| Formula | Space group | System | Method | Remark | Result |
|---|---|---|---|---|---|
| spinel Y2ZnSe4 | - | Va_Y defect, under the most favorable growth conditions for the defect | r2SCAN+rVV10 with HSE06 band edges | further charges may be stable | formation energy (charge +3, Fermi level at VBM) 2.00 eV; formation energy (charge +2, Fermi level at VBM) 2.21 eV; formation energy (charge +1, Fermi level at VBM) 2.40 eV; formation energy (charge -1, Fermi level at VBM) 4.36 eV; formation energy (charge -2, Fermi level at VBM) 5.00 eV; formation energy (charge -3, Fermi level at VBM) 5.59 eV |
| PdB2O4 | I-42d, no. 122 | N_O defect, Wyckoff position 16e (0.07, 0.66, 0.25), at the chemical potential limit most favorable to the defect | r2SCAN with HSE06 band edges | - | formation energy (charge +1, Fermi level at VBM) 2.85 eV; formation energy (charge 0, Fermi level at VBM) 3.28 eV; formation energy (charge -1, Fermi level at VBM) 5.58 eV |